Computed values

Ca2LaIr (space group Cmcm)
functional: r2SCAN+rVV10
ε2^inter(3 eV): 11
ε2^inter(5 eV): 4.9

hexagonal AuPd2Mg3Y3 (space group P-62m)
functional: r²SCAN
ε2^inter(3 eV): 8.1
ε2^inter(5 eV): 4.7

LuCo2Ge2 (space group I4/mmm)
functional: r²SCAN
ε2^inter(0.5 eV): 71
ε2^inter(0.75 eV): 38
ε2^inter(1 eV): 32
ε2^inter(1.25 eV): 28
ε2^inter(1.5 eV): 20
ε2^inter(2 eV): 14

orthorhombic IrRhW2 (space group Pmmm)
functional: r²SCAN
ε2^inter(3 eV): 23
ε2^inter(5 eV): 14

tetragonal InNi3La2Ge4 (space group P-4m2)
functional: r²SCAN
ε2^inter(0.5 eV): 46
ε2^inter(0.75 eV): 26
ε2^inter(1 eV): 21
ε2^inter(1.25 eV): 20
ε2^inter(1.5 eV): 18
ε2^inter(2 eV): 17

cubic Cr4MoNb (space group F-43m)
functional: r²SCAN
ε2^inter(0.5 eV): 77
ε2^inter(0.75 eV): 45
ε2^inter(1 eV): 39
ε2^inter(1.25 eV): 40
ε2^inter(1.5 eV): 40
ε2^inter(2 eV): 44

Ca2Zn3Ga4Ge (space group P-4m2)
functional: r²SCAN
ε2^inter(0.5 eV): 45
ε2^inter(0.75 eV): 31
ε2^inter(1 eV): 22
ε2^inter(1.25 eV): 19
ε2^inter(1.5 eV): 21
ε2^inter(2 eV): 29

tetragonal PbPt2Yb2 (space group P4/mbm)
functional: r²SCAN
ε2^inter(0.5 eV): 84
ε2^inter(0.75 eV): 93
ε2^inter(1 eV): 42
ε2^inter(1.25 eV): 25
ε2^inter(1.5 eV): 24
ε2^inter(2 eV): 18